MACE-MPA-0 (machine-learned potential) predicts that HfMnCu3Zn (R3m, #160) (remark: not the ground state) has a bulk modulus of 127 GPa.
In experiments on BaN6 (P21/m), the bulk modulus is 42 GPa. optPBE-vdW predicts that BaN6 (barium diazide) (Fddd, #70) has a bulk modulus of 33 GPa.
GGA-PBEsol gives ZrAgGa5 (P4/mmm) a bulk modulus of 88 GPa.
SevenNet-0 (machine-learned potential) gives V3Pd6Zn2Cd (Cmmm, #65) a bulk modulus of 163 GPa.
HSE gives HfPtPd2 (P4/mmm, #123) a bulk modulus of 211 GPa.
GGA-PBEsol gives CuZnGa (P-62m, #189) a bulk modulus of 105 GPa.
CHGNet 0.3.0 (machine-learned potential) gives Ba3Mn2O5 (Immm, #71) (remark: not the ground state; doubtful: it relaxed to a cell whose proportions differ from the given one's by over 8%) a bulk modulus of 68 GPa.
GGA-PBEsol gives CuCNTe (P63mc, #186) a bulk modulus of 43 GPa.
SevenNet-l3i5 (machine-learned potential) gives Nb4WCr (P4/mmm, #123) a bulk modulus of 197 GPa.
GGA-PBEsol gives Ag2YInI6 (R3, #146) a bulk modulus of 25 GPa.
PET-OMAD-S+D3(BJ) (machine-learned potential) gives ZnAlSbTe (R3m, #160) a bulk modulus of 54 GPa.
GGA-PBEsol gives MgLa2Y (I-4m2, #119) a bulk modulus of 35 GPa.
GGA-PBEsol gives MgCdSi2As4 (I-4) a bulk modulus of 65 GPa.
GGA-PBEsol gives Pb5SnSe3Te3 (P3m1, #156) a bulk modulus of 49 GPa.
PET-OMat-S (machine-learned potential) predicts that TaPdCu4 (F-43m, #216) has a bulk modulus of 171 GPa.
SevenNet-l3i5 (machine-learned potential) gives IrRuGe (P-62m, #189) (remark: doubtful: the cell is unstable against strain in DFT) a bulk modulus of 231 GPa.
GGA-PBEsol predicts that Ba5Sb2OTe (P4/mmm) has a bulk modulus of 36 GPa.
GGA-PBEsol gives Mo2InSn3 (Fmm2, #42) a bulk modulus of 123 GPa.
GGA-PBEsol predicts that CuInSO (C2/m, #12) has a bulk modulus of 92 GPa.
PET-OMAD-S (machine-learned potential) predicts that Mg2ZrN2 (P-3m1, #164) has a bulk modulus of 103 GPa.
GGA-PBEsol predicts that Ba3CuAg2O6 (C2/m, #12) has a bulk modulus of 101 GPa.
DFT-LDA gives TaNiCuAl (F-43m, #216) a bulk modulus of 206 GPa.
PET-OMAD-S (machine-learned potential) predicts that LiZrPdAl (F-43m, #216) has a bulk modulus of 113 GPa.
GGA-PBEsol predicts that TiNiAs (P63/mmc, #194) has a bulk modulus of 118 GPa.